First-principles data

| crystal | symmetry | system | method | remark | result |
|---|---|---|---|---|---|
| pseudomorphic Al/Ir(110) | - | 3 monolayers | r2SCAN+rVV10 | - | electronic work function (EWF) 4.25 eV; minimum interatomic distance between the first monolayer and substrate Ir 2.57 Å; net atomic charge from Bader analysis, per first-layer atom 1.88 e; top-layer spin magnetic moment per atom (Hirshfeld, absolute value) 0.00 μB |
| reaction CH3N* → CH3* + N* on Si-terminated ZrSi2(021) (axes c < a < b) | - | - | r2SCAN+rVV10//rev-vdW-DF2 | not checked against measurements | ΔEr (each adsorbed species calculated separately) -0.76 eV |
| (001) silicon with Hf0.5Zr0.5O2 over an interlayer of SiO2 | - | O atom (bonded to 3 Zr at 2.12 to 2.35 Å and 1 Hf at 2.19 Å; 4.0 Å into the amorphous Hf0.5Zr0.5O2 from the SiO2/Hf0.5Zr0.5O2 interface nearest the channel's upper face) in a stack | HSE06 | one small model of the interface | IAO-derived net atomic charge q(O) in the ground state -0.80 e |
| a-InGaO (In:Ga = 3:1) | - | O atom (bonded to 3 In and 1 Ga; 2.81 Å from the defect) at interstitial H (charge -1; as H on metal; nearest metals In at 1.9 Å, In at 2.0 Å, Ga at 3.0 Å, In at 3.1 Å and In at 3.4 Å) | HSE06 on r2SCAN geometries | such values missed their lab check; a learned potential made the glass; usually not the lowest form at this charge; includes a lasting rearrangement of the glass | nuclear quadrupole coupling constant C_Q of ¹⁷O -3.66 MHz |
| pyridine adsorbed on diamond(100)-(2×1), with one H on each dimer atom | - | coverage 0.99 per nm², intact | RPBE-D3//r2SCAN+rVV10 | not checked against measurements | adsorption energy E_ads (negative = exothermic) -0.38 eV |
| aqueous-phase scission of the titanium–oxygen bond in TiF3-OTi(OH)3 (a molecular model for TiO2) by the F⁻ ion | - | 3 further explicit waters, etchant at 1 mol/L, a path on which the metal first binds the new group | ωB97M-V/SMD//B3LYP-D4 | this method missed its lab check; includes the metal's uptake of water; the metal may hold too few waters; forms with a further bridge, which can be much lower, were left out | electronic energy of the pre-reaction complex with respect to the separated reactants -117.1 kJ mol⁻¹; relative electronic energy of TS1 (Ti–F formation and H transfer, separated reactants set to zero) -81.0 kJ mol⁻¹; ΔE_elec of Int1 (incoming non-aqua ligand coordinated to the metal, bond not yet cleaved) relative to infinitely separated reactants -153.6 kJ mol⁻¹; TS2 electronic energy (3 × H transfer, vs. free reactants) -98.4 kJ mol⁻¹; electronic energy of IM2 (uncleaved, with a new non-water group attached to the metal) relative to the sum of the isolated reactant energies -135.0 kJ mol⁻¹; relative electronic energy of TS3 (Ti-O scission, separated reactants set to zero) -101.2 kJ mol⁻¹ |
| adsorbed Si2H6 + adsorbed I → adsorbed SiH3SiH2 + adsorbed HI on Si-terminated TaSi2(10-12) | - | - | harmonic transition-state theory on r2SCAN+rVV10//rev-vdW-DF2 | the same calculation in rev-vdW-DF2 missed its lab check on barriers | log₁₀(k_−1/s⁻¹), reverse step, per site with θ = 1 for each reacting adsorbate, T = 300 °C 10.6 |
| N occupying the oxygen site in amorphous 1:1:2 In-Ga-Zn oxide | - | charge +1, as N bonded to an O, with O bonded to Zn at 1.91 Å, In at 2.31 Å, and N bonded to Ga at 1.90 Å, Zn at 2.00 Å, Zn at 2.10 Å | r2SCAN | a learned potential made the glass; the holes would rather be in the valence band | r(O–N) 1.521 Å; harmonic wavenumber of the highest localised defect vibration (host immobilised) 781 cm⁻¹; net atomic charge of that O from Bader analysis -0.86 e; net atomic charge of that N from Bader analysis -0.91 e |
| polar orthorhombic HfO2 with Ti substituting for 6.25% of the cations | - | (111) film at +3% biaxial strain, one quasi-random Hf30Ti2O64 cell, uniform polarization reversal through the tetragonal structure | LDA | the same calculation in r2SCAN+rVV10 missed its lab check; real films switch at far lower fields | Ec,int from the path's maximum slope, forward direction 14.0 MV/cm; Ec (intrinsic, max. path slope, backward) 9.6 MV/cm |
| free-standing (111) slab of polar orthorhombic (Pca21) HfO2 with 4 cation layers | - | polar axis c, 1×2 cell, with 1 × (O²⁻ added on the positive face and O²⁻ taken off on the negative face) per 90 Å² cell | r2SCAN+rVV10 | not checked against measurements | surface stress component parallel to the 7.11 Å lattice vector (positive = tensile) 4.23 N/m; in-plane surface stress normal to the 7.11 Å lattice vector (positive = tensile) 2.88 N/m; abs. shear surface stress (along the 7.11 Å cell axis) 0.09 N/m |
| bare Cu(111) | - | bis(ethylcyclopentadienyl)ruthenium adsorbed on a full inhibitor layer of hexanethiol (bound by HexSH → C6H13S* + ½ H2; 6.1 per nm²), 1.48 nm² cell, gas at 10 Pa | transition-state theory on r2SCAN+rVV10 | not checked against measurements; with estimated vibrations | log10(equilibrium coverage) of the molecularly adsorbed species at 250 °C, as a fraction of sites and with reactions neglected -10.8 |
| YNi2Si2 | I4/mmm | - | r2SCAN + Boltzmann transport | this method missed its lab check | electron-phonon resistivity at 673 K along [100] 46.7 uOhm cm; ρph along the c axis at 673 K 26.3 uOhm cm; orientationally averaged phonon-limited resistivity at 673 K 37.1 uOhm cm |
| nitrogen-deficient layered hexagonal Al0.67Sc0.33N (no buckling allowed) with Zn at a cation fraction of 12.5% compensated by vacancies at 4.17% of the nitrogen positions | - | stress-free, one quasi-random Al26Sc16Zn6N46 cell | r2SCAN | not checked against measurements | lattice constant a 3.470 Å; lattice parameter c 4.300 Å |
| an isolated pair of neutral Cs and Pt atoms | - | lowest electronic state found, relative to the separate atoms | scalar-relativistic CCSD(T) | not checked against measurements; lacks spin-orbit coupling, which matters here | E_int at R = 1.2 Å 139.3 eV; E_int at R = 1.3 Å 88.28 eV; E_int at R = 1.4 Å 55.76 eV; E_int at R = 1.5 Å 34.77 eV; E_int at R = 1.6 Å 21.11 eV; E_int at R = 1.8 Å 6.451 eV |
| adsorbate-free anatase TiO2(101) | - | ordered monolayer of the sulfonic acid C18H38O3S (R-SO3H → RSO3* + H*, R = octadecyl, H* on a surface anion), 3.45 molecules per nm², 2 per cell | BEEF-vdW on rev-vdW-DF2 geometries | this kind of calculation missed its lab check; such changes were mostly too negative | work function shift ΔΦ on coating (vacuum-level step, excluding band bending) -0.30 eV |
| a-SiCN:H with 21 at.% H (modeled as Si46N32C26H28) | - | one NH3 molecule, at one cell's lowest site, centred 1.57 Å from the nearest atom of the undisturbed glass, closest contact H to H 1.62 Å | r2SCAN+rVV10 | not checked against measurements; the glass is a bond-switching model; bonds of the glass change; for the intact gas, which may also react with the glass | incorporation energy E_inc (free-gas reference, negative means bound) -0.67 eV; vibrational zero-point contribution to the solution energy E_sol 0.12 eV |
| gaseous Ga(OMe)2 | - | name: dimethoxogallium | r2SCAN-D4//ωB97X-D3(BJ) | not checked against measurements | vertical IP 8.23 eV; adiabatic ionization energy (AIE) 7.52 eV; vertical EA 1.48 eV; electron affinity E(optimized neutral) − E(optimized anion) 2.08 eV; anion vertical electron detachment energy (VEDE) 2.51 eV |
| dissociation step *SiFCH3 → *CH3 + *SiF on the (110) facet of W | - | - | rev-vdW-DF2 | this method missed its lab check | transition-state energy relative to the adsorbed reactant 0.34 eV |
| the aqueous equilibrium [Ti(H3SiO4)(OH)3(H2O)2] + H4SiO4 ⇌ [TiO(H3SiO4)2(H2O)3] + H2O | - | ligand, in any protonation state: silicate | r2SCAN-D4/SMD//B3LYP-D4 with no outer waters | not checked against measurements, and ωB97M-V/SMD's mean absolute error on binding constants is 8.1 log units | log K at 25 °C -0.8 |
| AlCp adsorbed on Al-terminated Al3Ti(110) | - | - | rev-vdW-DF2 | - | nearest surface Ti distance from adsorbate Al 2.59 Å; shortest adsorbate-surface Al-Al bond length 2.96 Å; length of the longest Al-C bond within the adsorbed species 2.29 Å; d_max(C-C) within the adsorbate 1.43 Å |
| elementary step SiH3I* → SiH3* + I* over the silicon-terminated (021) facet of C49-phase TiSi2 (axis convention a < c < b) | - | - | r2SCAN+rVV10//rev-vdW-DF2 | the same calculation in rev-vdW-DF2 missed its lab check; it probably has a faster way to split; the saddle is mainly another motion than the bond's breaking; further bonds break past the saddle | transition-state energy relative to the adsorbed reactant 0.00 eV; apparent activation energy relative to the gas-phase reactant -0.37 eV |
| the gas-phase dissociation SeCl(NH2)⁻ (in loosely held pieces) → SeCl + NH2⁻ | - | - | ωB97M-V//ωB97X-D3(BJ) | not checked against measurements | dissociation energy D_0 3.67 eV |
| baddeleyite-type TiO2 with 5 Hf for Ti in 8 formula units | - | one quasi-random cell, stress-free | HSE06 on r2SCAN+rVV10 geometries | not checked against measurements; these methods wrongly put other TiO2 phases below rutile; the baddeleyite-type cell's phonons weren't tested | relative phase energy E − E(rutile) 8.8 meV per formula unit |
| GaN(0001) with three OH and one H2O per four surface Ga atoms | - | (dimethylamino)trimethylsilane adsorbed, 1.05 nm² cell | transition-state theory on HSE06-D3(BJ)//r2SCAN+rVV10 | not checked against measurements; the polar slab has an unscreened field; the slab has a lower form | Arrhenius activation energy for molecular desorption (250 °C) 0.56 eV; base-10 logarithm of the rate constant for desorption of the intact molecule in s⁻¹ at 150 °C 11.1; base-10 logarithm of the rate constant for desorption of the intact molecule in s⁻¹ at 250 °C 12.4 |
| single gas-phase pair of neutral Zn and La atoms | - | lowest electronic state found, relative to the separate atoms | scalar-relativistic LDA | not checked against measurements | E_int at R = 2.2 Å 0.510 eV; E_int at R = 2.4 Å -0.368 eV; E_int at R = 2.6 Å -0.712 eV |
| alpha-Al2O3 | - | Hf_Al defect, charge -1 | r2SCAN | such values missed their lab check, which had only other elements | Al 2p initial-state CLS (binding-energy scale, perfect-crystal reference) of one atom at a distance of 2.7 Å from the defect centre -1.52 eV; Al 2p binding-energy shift from the defect-free crystal in the initial-state approximation (average of 4 atoms 2.9 Å from the defect center) -0.19 eV; Al 2p initial-state CLS (binding-energy scale, perfect-crystal reference) of one atom at a distance of 3.2 Å from the defect centre -0.16 eV; Al 2p binding-energy shift from the defect-free crystal in the initial-state approximation (average of 3 atoms 4.9 Å from the defect center) -0.43 eV |
| AlH(CH3)2 adsorbed on Al-terminated θ-CuAl2(001) precovered with 2.2 acac per nm² | - | 1.83 nm² cell, acac: acetylacetonate | rev-vdW-DF2 | the surface itself rearranges; the layer rearranges into a lower form than its reference | nearest surface Cu distance from adsorbate Al 2.52 Å; shortest adsorbate-surface Al-Al bond length 2.72 Å; nearest surface Al distance from adsorbate C 2.23 Å; nearest surface Al distance from adsorbate H 1.77 Å; length of the longest Al-C bond within the adsorbed species 2.17 Å; r(Al–H) within the adsorbate 1.73 Å |
| ScNi2In | Fm-3m, cubic | averaged over orientations, single crystal with fully diffuse surfaces | r2SCAN + a Boltzmann size-effect model | not checked against measurements; its bulk resistivity comes from a calculation that missed its lab check | thin-film resistivity at 295 K and 5 nm thickness 24.5 uOhm cm; thin-film resistivity at 295 K and 10 nm thickness 19.4 uOhm cm; thin-film resistivity at 295 K and 20 nm thickness 16.9 uOhm cm; thin-film resistivity at 295 K and 50 nm thickness 15.5 uOhm cm |
| interstitial fluorine in amorphous indium gallium zinc oxide (In:Ga:Zn = 1:1:4) | - | at a site where it rests at charge -1 as a fluoride ion, with F bonded to Zn at 2.24 Å, In at 2.28 Å, In at 2.32 Å, In at 2.59 Å, Fermi level at the conduction band minimum, against ½F2 | HSE06 | a learned potential made the glass; not checked against measurements; one site in one model | formation energy in charge state -1 -3.00 eV |
| the gas-phase reaction WO3 → WO2 + O | - | - | CCSD(T)//PBE0-D3(BJ) | not checked against measurements | BDE_298 577.4 kJ mol⁻¹ |
| gaseous Co(MeCp) | - | name: (methylcyclopentadienyl)cobalt | r2SCAN-D4//ωB97X-D3(BJ) | - | vertical IP 6.51 eV; adiabatic ionization energy (AIE) 6.50 eV |
| NiAl | Pm-3m | interstitial Al | PBEsol | the same calculation in r2SCAN missed its lab check on diffusion in compounds; its lowest form is Al on Ni's site plus Ni interstitial; a lower path may exist | diffusion energy barrier 0.36 eV; sum of defect formation energy and migration barrier, stoichiometric crystal at 300 °C 5.78 eV; migration barrier Em (reference: lowest metastable intermediate on the minimum-energy path) 0.11 eV |